According to rev-vdW-DF2//r²SCAN+rVV10, the reaction Cl* + SiH3Me → H* + SiH2MeCl (SiH3Me = methylsilane) on Si(100)-(2×1), with one Cl on each dimer atom (1.18 nm² cell) (remark: r2SCAN+rVV10 missed its lab check on barriers) has an activation energy from the adsorbed state of 1.41 eV and an ETS − E(separated reactants) of 1.23 eV.
According to LAK on r²SCAN geometries, an In atom (neighbours O at 2.09, 2.13, 2.16, 2.18 and 2.21 Å; nearest metal Zn at 2.97 Å; 4.91 Å from the defect) at an O vacancy (charge +1; the missing O was bonded to 1 In and 4 Zn; nearest metals Zn at 2.0 Å, Zn at 2.0 Å, Zn at 2.0 Å, In at 2.5 Å and Zn at 2.7 Å) in amorphous In-Zn-O with In:Zn = 1:5 (remark: not checked against measurements; a learned potential made the glass; it may ionize in a larger cell; the isotropic part lacks core polarization; this form is never the stable one in HSE06) has a Fermi contact term for ¹¹⁵In of 44.0 MHz, a principal value of A(¹¹⁵In) with the smallest magnitude of 43.2 MHz, a ¹¹⁵In A-tensor principal value (middle by absolute value) of 43.5 MHz and an A_max(¹¹⁵In) (hyperfine principal value of largest magnitude) of 45.4 MHz.
At the r²SCAN+rVV10 level, a free-standing (001) film of 6 cation layers cut from polar orthorhombic (Pca21) HfO2 (polar axis c, with 4 H2O taken up on each face per 26 Å² cell, faces named by its polarization as cut) (remark: not checked against measurements; the film left that phase as it relaxed, and what it became depends on the search; some molecules are loosely bound and turn easily; sensitive to the arrangement of H; the k-mesh can miss a band edge) shows an ionization potential of the positively poled surface of 5.10 eV, an ionization potential of the negatively polarized surface of 5.73 eV, an electron affinity (positive polarization face) of 1.04 eV, an electron affinity (EA) on the face with negative polarisation charge of 1.66 eV and a theoretical energy band gap (counting any surface states) of 4.1 eV.
According to r²SCAN+rVV10 with HSE06 band edges, an antimony atom occupying a molybdenum lattice site in molybdenite (molybdenum(IV) sulfide) [P63/mmc, no. 194] (in the growth that favours it most, with chemical potentials relative to the elements of -0.79 eV for Sb and -2.97 eV for Mo) (remark: not converged with the cell's size; not checked against measurements) has a formation energy (charge +1, Fermi level at VBM) of 3.66 eV.
At the r²SCAN+rVV10 level, the etch step *Pt + *F → PtF(g) (the Pt is an adatom, and takes F from the terrace) on Pt(111) with 0.9 F/nm² on the terrace (1.07 nm² cell) (remark: not checked against measurements; another form of the site takes a further ligand with no barrier; its electronic state is in doubt; the open-shell product is less sure; the saddle may be that of another motion) shows an effective barrier including desorption, defined as the largest rise from any state to a later state of 4.94 eV.
According to LAK on r²SCAN geometries, an O atom (bonded to 2 In and 1 Ga at 1.83 to 2.13 Å) in amorphous In-Ga-Zn oxide (In:Ga:Zn = 3:1:1) (defect-free, quenched sample 1) (remark: such values missed their lab check; a learned potential made the glass) has a ¹⁷O quadrupole coupling C_Q (eQV_zz/h) of 4.76 MHz.
According to r²SCAN + Boltzmann transport with electron-phonon scattering, TaNiB [Cmcm] (axes c < a < b) (remark: this method missed its lab check on Hall coefficients for a constant mean free path; so anisotropic that a polycrystal's value can lie far from the mean) has a low-field ordinary Hall constant at 295 K for a field applied along the a direction (positive if hole-like) of 4.77 ×10⁻¹⁰ m³/C, an initial slope dρ_H/dB of the ordinary Hall resistivity for B ∥ b at 295 K (negative if electron-like) of 0.008 ×10⁻¹⁰ m³/C, a RH (ordinary, B → 0, B ∥ c, T = 295 K, negative if electron-like) of 2.26 ×10⁻¹⁰ m³/C, an orientation-averaged normal Hall coefficient at 295 K (low field, negative for n-type conduction) of 2.35 ×10⁻¹⁰ m³/C and a Hall mobility μH limited by electron-phonon scattering (T = 295 K, from orientationally averaged quantities) of 12 cm²/(V s).
At the DD-r²SCAN level, a chromium atom occupying an indium lattice site in bixbyite indium sesquioxide (on the In site with 6 O neighbours at a mean 2.18 Å, net spin 2 μB at charge +1 and 3 μB at charge 0, in a metastable form at charge +1) (remark: the host also self-traps holes; such barriers missed their lab check, and real ones can be far lower) shows a non-radiative hole-capture barrier by Marcus theory, starting from charge state 0 of 0.01 eV.
According to r²SCAN+rVV10, the etch step HCl(g) → Cl (on 4 Ni) + H (on 2 Ni) (HCl breaking its H-Cl bond) on bare nickel (100) facet (0.96 nm² cell) (remark: not checked against measurements; no saddle was found) has a reaction barrier with respect to the path's starting point of 0.00 eV.
At the DD-PBE0 on HSE06 geometries level, B on Si's site next to interstitial Cu in α-quartz SiO2 [P3221] (charge +1, spin 1/2, about C1 symmetry, nucleus: B with 4 O at 1.39 to 1.59 Å and 1 Cu at 2.53 Å, part of the defect, 2.53 Å from the atom with the most spin) shows an isotropic ¹¹B hyperfine coupling constant of -2.00 MHz, a ¹¹B anisotropic hyperfine constant b (A∥ = a + 2b) of 1.40 MHz, a ¹¹B nuclear quadrupole coupling eQV_zz/h of -1.75 MHz and a net unpaired spin inside the atomic Voronoi polyhedron of -0.002 electrons.
At the ωB97M-V//ωB97X-D3(BJ) level, the gas-phase ion-pair formation e⁻ + Nb(NtBu)H2 → NbH2⁻ + NtBu⁺ (rearranged) + e⁻ (remark: not checked against measurements; unsure, as CCSD(T) disagrees; the double hybrid and the other functionals disagree) shows a thermochemical reaction threshold ΔE(0 K) of 10.58 eV.
At the r²SCAN+rVV10 with HSE06 band edges level, a fluorine atom occupying a selenium lattice site in monoclinic arsenic(III) selenide [P21/c, no. 14] (on the 4e site with 2 As neighbours at a mean 2.41 Å) (remark: this method missed its lab check) shows an ε(+1/0) − Ev of 0.89 eV, an Ec − ε(+1/0) of 1.11 eV, an ε(0/-1) − Ev of 1.13 eV and an Ec − ε(0/-1) of 0.87 eV.